Calculated properties

formula & symmetry & functional & Pt-site bond length averaged over the 8 nearest neighbours [Å] \\
\hline
Co$_{3}$PtTe$_{4}$ & #10 & PBE & 2.760 \\